With harmonic transition-state theory on optB88-vdW//rev-vdW-DF2, we obtain for the NiSi(010) surface step SiCl2F2(ad) → SiCl2F(ad) + F(ad) (Ni/Si-terminated, cell edges b < a < c) (remark: the same calculation in rev-vdW-DF2 missed its lab check on barriers; the path may rise further; only an estimate, as no saddle converged) a log10 of the forward rate constant in s⁻¹ at 200 °C of 3.5, a log10 of the forward rate constant in s⁻¹ at 300 °C of 5.0, a log10 of the forward rate constant in s⁻¹ at 400 °C of 6.0, a log10 of the reverse rate coefficient in s⁻¹ per surface site at 300 °C, for unit coverages of the reacting species of -2.6 and a log₁₀ of the surface reaction probability per collision from the gas phase at 300 °C of -7.8. With harmonic transition-state theory on optB88-vdW//rev-vdW-DF2, we obtain for the reaction CH3CCH* → CH2CCH* + H* on Si/Ti-terminated C54-TiSi2(131) (axes a < b < c) (remark: the same calculation in rev-vdW-DF2 missed its lab check on barriers) a log10 of the forward rate constant in s⁻¹ at 200 °C of 5.6, a log10 of the forward rate constant in s⁻¹ at 300 °C of 6.8, a log10 of the forward rate constant in s⁻¹ at 400 °C of 7.7, a log10 of the reverse rate coefficient in s⁻¹ per surface site at 300 °C, for unit coverages of the reacting species of 7.6 and a log₁₀ of the surface reaction probability per collision from the gas phase at 300 °C of 0.0. With harmonic transition-state theory on rev-vdW-DF2, we obtain for the reaction AlH3(N(CH3)3)* → AlH2(N(CH3)3)* + H* on Al/Sc-terminated Al3Sc(111) precovered with 5.2 I per nm² (1.16 nm² cell) (remark: this method missed its lab check on clean surfaces' barriers; the layer rearranges into a higher form than its reference, and a lower one may exist; may be too fast, as any rise to the separated fragments isn't counted) a log10 of the forward rate constant in s⁻¹ at 200 °C of 10.2, a log10 of the forward rate constant in s⁻¹ at 300 °C of 10.6 and a log10 of the forward rate constant in s⁻¹ at 400 °C of 10.8. Calculations on the NH3* + Cl* → NH2* + HCl* reaction on η2-phase CuAl(001) (Al/Cu-terminated, b < c < a) with harmonic transition-state theory on optB88-vdW//rev-vdW-DF2 (remark: the same calculation in rev-vdW-DF2 missed its lab check on barriers; a lower minimum lies just before the saddle) yield a log10 of the forward rate constant in s⁻¹ at 200 °C, per site at unit coverages of -5.0, a log10 of the forward rate constant in s⁻¹ at 300 °C, per site at unit coverages of -1.9 and a log10 of the forward rate constant in s⁻¹ at 400 °C, per site at unit coverages of 0.2. Calculations on the reaction PH* → H* + P* on Al/Cu-terminated θ-CuAl2(101) with harmonic transition-state theory on optB88-vdW//rev-vdW-DF2 (remark: the same calculation in rev-vdW-DF2 missed its lab check on barriers) yield a log10 of the forward rate constant in s⁻¹ at 200 °C of 7.3, a log10 of the forward rate constant in s⁻¹ at 300 °C of 8.3, a log10 of the forward rate constant in s⁻¹ at 400 °C of 9.0 and a log10 of the reverse rate coefficient in s⁻¹ per surface site at 300 °C, for unit coverages of the reacting species of 6.3. With harmonic transition-state theory on RPBE//rev-vdW-DF2, we obtain for the reaction WOF4* → WF4* + O* on Si-terminated tetragonal WSi2(112) precovered with 3.2 N(CH3)2 per nm² (1.24 nm² cell) (remark: the barrier may be too high, as the path starts above the reactants' lowest state; the surface itself rearranges; a lower path, on which other bonds change too, may exist; only an estimate, as no saddle converged; may be too fast, as any rise to the separated fragments isn't counted; further bonds break past the saddle; the reactant is unbound in this method, so this means little) a log10 of the forward rate constant in s⁻¹ at 200 °C of -8.9, a log10 of the forward rate constant in s⁻¹ at 300 °C of -5.5 and a log10 of the forward rate constant in s⁻¹ at 400 °C of -3.1. Calculations on the dissociation of adsorbed CH3CH2OH into adsorbed CH3CHOH and H on CH2CHCH2-precovered Ru(0001) (2.9 CH2CHCH2 per nm²) (slab cell with a surface area of 1.02 nm²) with harmonic transition-state theory on r2SCAN+rVV10//rev-vdW-DF2 (remark: the same calculation in rev-vdW-DF2 missed its lab check on clean surfaces' barriers) yield a log10 of the forward rate constant in s⁻¹ at 200 °C of 4.6, a log10 of the forward rate constant in s⁻¹ at 300 °C of 5.9, a log10 of the forward rate constant in s⁻¹ at 400 °C of 6.9 and a log10 of the reverse rate coefficient in s⁻¹ per surface site at 300 °C, for unit coverages of the reacting species of 2.8. With harmonic transition-state theory on rev-vdW-DF2, we obtain for *AlHF2 → *AlHF + *F over Pt(111) (remark: this method missed its lab check on barriers; no saddle was found on the path) a log10 of the forward rate constant in s⁻¹ at 200 °C of 0.3, a log10 of the forward rate constant in s⁻¹ at 300 °C of 2.6, a log10 of the forward rate constant in s⁻¹ at 400 °C of 4.3, a log10 of the reverse rate coefficient in s⁻¹ per surface site at 300 °C, for unit coverages of the reacting species of 13.1 and a log₁₀ of the surface reaction probability per collision from the gas phase at 300 °C of -5.5. Calculations on the reaction CH3C(O)2CHC(C)O* → CH3C(O)2CHCO* + C* on Rh(100) with harmonic transition-state theory on rev-vdW-DF2 (remark: this method missed its lab check on barriers) yield a log10 of the forward rate constant in s⁻¹ at 200 °C of 5.0, a log10 of the forward rate constant in s⁻¹ at 300 °C of 6.5, a log10 of the forward rate constant in s⁻¹ at 400 °C of 7.6 and a log10 of the reverse rate coefficient in s⁻¹ per surface site at 300 °C, for unit coverages of the reacting species of -2.9. Calculations on the reaction MoH2Cp2* → MoH2(Cp)* + (Cp)* on Mo(110) precovered with 10.3 CO per nm² (1.75 nm² cell) with harmonic transition-state theory on r2SCAN+rVV10//rev-vdW-DF2 (remark: the same calculation in rev-vdW-DF2 missed its lab check on clean surfaces' barriers; an adsorbate's ring lies on the surface, and has nearly left its metal; an adsorbed state may be short-lived; the saddle has no imaginary mode on a rigid slab; may be too fast, as any rise to the separated fragments isn't counted) yield a log10 of the forward rate constant in s⁻¹ at 200 °C of 6.9, a log10 of the forward rate constant in s⁻¹ at 300 °C of 7.9 and a log10 of the forward rate constant in s⁻¹ at 400 °C of 8.7. With harmonic transition-state theory on r2SCAN+rVV10//rev-vdW-DF2, we obtain for SiCl3OH* → SiCl3* + OH* on O-precovered, Si-terminated Mo3Si(110) (11.8 O/nm²) (slab cell with a surface area of 1.35 nm²) (remark: the same calculation in rev-vdW-DF2 missed its lab check on clean surfaces' barriers; the surface itself rearranges; it may split as it lands; the layer has a lower arrangement that the search missed; only an estimate, as no saddle converged) a log10 of the forward rate constant in s⁻¹ at 200 °C of -7.1, a log10 of the forward rate constant in s⁻¹ at 300 °C of -3.5 and a log10 of the forward rate constant in s⁻¹ at 400 °C of -1.0. Calculations on *CH3CHCHCH2 → *CH2CHCHCH2 + *H over Ir(100) with harmonic transition-state theory on optB88-vdW//rev-vdW-DF2 (remark: the same calculation in rev-vdW-DF2 missed its lab check on barriers) yield a log10 of the forward rate constant in s⁻¹ at 200 °C of 8.6, a log10 of the forward rate constant in s⁻¹ at 300 °C of 9.3, a log10 of the forward rate constant in s⁻¹ at 400 °C of 9.7 and a log10 of the reverse rate coefficient in s⁻¹ per surface site at 300 °C, for unit coverages of the reacting species of 3.9. With harmonic transition-state theory on optB88-vdW//rev-vdW-DF2, we obtain for the reaction cyclo[C(CH2CH3)CH2CH2CHCH]* → EtCpH* + H* on Al-terminated NiAl(100) (EtCpH: 1-ethylcyclopentadiene) (remark: the same calculation in rev-vdW-DF2 missed its lab check on barriers; the barrier may be too low, as DFT didn't follow the whole path) a log10 of the forward rate constant in s⁻¹ at 200 °C of 5.5, a log10 of the forward rate constant in s⁻¹ at 300 °C of 6.9, a log10 of the forward rate constant in s⁻¹ at 400 °C of 7.9 and a log10 of the reverse rate coefficient in s⁻¹ per surface site at 300 °C, for unit coverages of the reacting species of 1.1. With harmonic transition-state theory on RPBE//rev-vdW-DF2, we obtain for the reaction Co(CO)3(NO)* → Co(CO)3* + NO* on Si-terminated CoSi2(111) whose surface already holds 5.4 CH3 per nm² (slab cell with a surface area of 1.12 nm²) (remark: the surface itself rearranges; may be too fast, as any rise to the separated fragments isn't counted; the reactant is unbound in this method, so this means little) a log10 of the forward rate constant in s⁻¹ at 200 °C of 8.2, a log10 of the forward rate constant in s⁻¹ at 300 °C of 9.0 and a log10 of the forward rate constant in s⁻¹ at 400 °C of 9.6. With harmonic transition-state theory on RPBE//rev-vdW-DF2, we obtain for the reaction HfHCpN* → HfH(Cp)* + N* on Hf/N-terminated HfN(100) a log10 of the forward rate constant in s⁻¹ at 200 °C of -14.7, a log10 of the forward rate constant in s⁻¹ at 300 °C of -9.9, a log10 of the forward rate constant in s⁻¹ at 400 °C of -6.6 and a log10 of the reverse rate coefficient in s⁻¹ per surface site at 300 °C, for unit coverages of the reacting species of 12.0. Calculations on Ta(NH2)Br5* → TaBr5* + NH2* on the N-terminated ε-TaN(10-11) surface with harmonic transition-state theory on optB88-vdW//rev-vdW-DF2 (remark: the same calculation in rev-vdW-DF2 missed its lab check on barriers; the path may rise further; only an estimate, as no saddle converged; a reactant or product has no intact minimum; further bonds break past the saddle) yield a log10 of the forward rate constant in s⁻¹ at 200 °C of 7.7, a log10 of the forward rate constant in s⁻¹ at 300 °C of 8.5 and a log10 of the forward rate constant in s⁻¹ at 400 °C of 9.0. Calculations on the reaction Mo(N(CH3)2)4* → Mo(CH3NCH2)(N(CH3)2)3* + H* on Si-terminated tetragonal MoSi2(112) precovered with 19.4 Mo per nm² (1.65 nm² cell) with harmonic transition-state theory on r2SCAN+rVV10//rev-vdW-DF2 (remark: the same calculation in rev-vdW-DF2 missed its lab check on clean surfaces' barriers; may be too fast, as any rise to the separated fragments isn't counted) yield a log10 of the forward rate constant in s⁻¹ at 200 °C of 11.1, a log10 of the forward rate constant in s⁻¹ at 300 °C of 11.5, a log10 of the forward rate constant in s⁻¹ at 400 °C of 11.7 and a log₁₀ of the surface reaction probability per collision from the gas phase at 300 °C of 0.0. Calculations on breakdown of RuCl(CO)2 already adsorbed on Al/Ru-terminated RuAl(110) into RuCl(CO)* and CO* with harmonic transition-state theory on rev-vdW-DF2 (remark: this method missed its lab check on barriers) yield a log10 of the forward rate constant in s⁻¹ at 200 °C of 11.1, a log10 of the forward rate constant in s⁻¹ at 300 °C of 11.4, a log10 of the forward rate constant in s⁻¹ at 400 °C of 11.6 and a log10 of the reverse rate coefficient in s⁻¹ per surface site at 300 °C, for unit coverages of the reacting species of 9.9. With harmonic transition-state theory on RPBE//rev-vdW-DF2, we obtain for the HCN* → CN* + H* step on Al-terminated D0₂₃-ZrAl3(110) a log10 of the forward rate constant in s⁻¹ at 200 °C of 3.1, a log10 of the forward rate constant in s⁻¹ at 300 °C of 4.9, a log10 of the forward rate constant in s⁻¹ at 400 °C of 6.2, a log10 of the reverse rate coefficient in s⁻¹ per surface site at 300 °C, for unit coverages of the reacting species of 3.7 and a log₁₀ of the surface reaction probability per collision from the gas phase at 300 °C of -2.6. With harmonic transition-state theory on RPBE//rev-vdW-DF2, we obtain for the Si2H6* → 2 SiH3* reaction on the mixed cobalt/silicon-terminated CoSi(100) carrying 3.4 CO nm⁻² (slab cell with a surface area of 1.17 nm²) (remark: it may split as it lands) a log10 of the forward rate constant in s⁻¹ at 200 °C of 5.4, a log10 of the forward rate constant in s⁻¹ at 300 °C of 6.5 and a log10 of the forward rate constant in s⁻¹ at 400 °C of 7.3. Calculations on the reaction SiH4* → SiH3* + H* on Si-terminated PtSi(011) (axes b < a < c) precovered with 3.8 CH3 per nm² (1.58 nm² cell) with harmonic transition-state theory on rev-vdW-DF2 (remark: this method missed its lab check on clean surfaces' barriers) yield a log10 of the forward rate constant in s⁻¹ at 200 °C of 5.7, a log10 of the forward rate constant in s⁻¹ at 300 °C of 6.6, a log10 of the forward rate constant in s⁻¹ at 400 °C of 7.3, a log10 of the reverse rate coefficient in s⁻¹ per surface site at 300 °C, for unit coverages of the reacting species of -2.8 and a log10 of the reactive uptake coefficient at 300 °C, excluding site blocking by the layer of -5.0. With harmonic transition-state theory on r2SCAN+rVV10//rev-vdW-DF2, we obtain for the reaction Mo(NH3)P* → Mo(NH3)* + P* on Mo/N-terminated β-Mo2N(001) (remark: the same calculation in rev-vdW-DF2 missed its lab check on barriers; an earlier saddle may be higher; no saddle was found on the path) a log10 of the forward rate constant in s⁻¹ at 200 °C of 8.8, a log10 of the forward rate constant in s⁻¹ at 300 °C of 9.8, a log10 of the forward rate constant in s⁻¹ at 400 °C of 10.5 and a log10 of the reverse rate coefficient in s⁻¹ per surface site at 300 °C, for unit coverages of the reacting species of 11.0. Calculations on the decomposition of Ni(CH2CHCH2)2* to Ni(CH2CHCH2)* + CH2CHCH2* on Si-terminated NiSi2(111) with an overlayer of 15.6 Si atoms nm⁻² (slab cell with a surface area of 1.15 nm²) with harmonic transition-state theory on rev-vdW-DF2 (remark: this method missed its lab check on clean surfaces' barriers; may be too fast, as any rise to the separated fragments isn't counted) yield a log10 of the forward rate constant in s⁻¹ at 200 °C of 11.8, a log10 of the forward rate constant in s⁻¹ at 300 °C of 12.0, a log10 of the forward rate constant in s⁻¹ at 400 °C of 12.2 and a log₁₀ of the surface reaction probability per collision from the gas phase at 300 °C of 0.0. With harmonic transition-state theory on optB88-vdW//rev-vdW-DF2, we obtain for the decomposition of CCHCHCHC* to CCHCHCC* + H* on the Al/Ir termination of IrAl(110) in the presence of preadsorbed aluminum (15.6 atoms/nm²) (slab cell with a surface area of 1.02 nm²) (remark: the same calculation in rev-vdW-DF2 missed its lab check on clean surfaces' barriers; the surface itself rearranges) a log10 of the forward rate constant in s⁻¹ at 200 °C of -5.7, a log10 of the forward rate constant in s⁻¹ at 300 °C of -2.4, a log10 of the forward rate constant in s⁻¹ at 400 °C of 0.0 and a log10 of the reverse rate coefficient in s⁻¹ per surface site at 300 °C, for unit coverages of the reacting species of 2.7.